DFT results

orthorhombic neodymium chromite by r²SCAN+U -> effective mass of electrons 1.10 m_0
ternary skutterudite Ge3Ir2S3 by r²SCAN shifted to the HSE06 gap -> long-wavelength index of refraction 3.35, high-frequency dielectric constant 11.2, refractive index n (λ = 589 nm) 3.81, long-wavelength refractive-index anisotropy 0.004, Δn(589 nm) 0.024, direct absorption edge (α = 1 μm⁻¹) 1.91 eV
Cs4AuHF2 in P2/m by r²SCAN+rVV10 -> hole effective mass along the b axis 6.5 m_0, hole mass parallel to the c-axis 15 m_0, hole effective mass along a* 24 m_0
Y2Cu7Zn3 in P2/m by r2SCAN -> n(Y 4d) per atom summed over filled states 2.4, occupied Y 4d band centre relative to E_F -2.41 eV, n(Cu 3d) per atom summed over filled states 9.8, occupied Cu 3d band centre relative to E_F -3.22 eV, n(Zn 3d) per atom summed over filled states 10, occupied Zn 3d band centre relative to E_F -7.48 eV
Cs3PmSb2O6 in P-3m1 by r2SCAN -> shortest Sb–O distance 1.94 Å, shortest Pm–O distance 2.37 Å, shortest Cs–O distance 3.17 Å
BaGe2P2 in P4_2mc by r²SCAN shifted to the HSE06 gap -> long-wavelength index of refraction 3.25, high-frequency dielectric constant 10.6, refractive index n (λ = 589 nm) 4.17, long-wavelength refractive-index anisotropy 0.201, Δn(589 nm) 0.306, direct absorption edge (α = 1 μm⁻¹) 1.84 eV
Mn12O5F19 in P1 by r²SCAN+U -> n(Mn 3d) per atom summed over filled states 5.0, occupied Mn 3d band centre relative to E_F -3.50 eV, n(O 2p) per atom summed over filled states 5.1, occupied O 2p band centre relative to E_F -3.70 eV, n(F 2p) per atom summed over filled states 5.7, occupied F 2p band centre relative to E_F -5.64 eV
Zr4AuZnC2 in P-6m2 by r2SCAN -> interband contribution to ε_2 at 0.5 eV 57, interband contribution to ε_2 at 0.75 eV 60, interband contribution to ε_2 at 1 eV 36, interband contribution to ε_2 at 1.25 eV 21, interband contribution to ε_2 at 1.5 eV 16, interband contribution to ε_2 at 2 eV 7.9
Sr2IrPdN in P4/mmm by r2SCAN -> electric field gradient (EFG) V_zz at strontium nuclei -7.63 ×10²¹ V/m², η_Q(Sr) 0.01, absolute value of the nuclear quadrupole coupling constant of strontium 56.3 MHz, frequency of the uppermost Sr NQR line 9.38 MHz, electric field gradient (EFG) V_zz at nitrogen nuclei -4.59 ×10²¹ V/m², η_Q(N) 0.00
La4RuSn in C2/c by r2SCAN -> average volume per atom 31.7 A^3/atom
Ca3NiTiO6 in R-3c by r²SCAN+U shifted to the HSE06 gap -> refractive index for 589 nm light polarised normal to the c axis 2.03, refractive index n_c at 589 nm 2.12
Sc3AuC in Imma by r2SCAN -> ε′(633 nm) 7.9, imaginary part of the relative permittivity at 633 nm 13
ThUO4 in R-3m by r²SCAN+U -> magnetization 0.27 T
C8H20Cl3NPd in Immm by r²SCAN+rVV10 -> hole effective mass along the b axis 38 m_0
TiRhIr2Al4 in R-3m by r2SCAN -> enthalpy of formation -0.91 eV atom⁻¹
WAlGe in Fdd2 by r2SCAN -> ρ × λ (worst axis) 17.8 ×10⁻¹⁶ Ω m²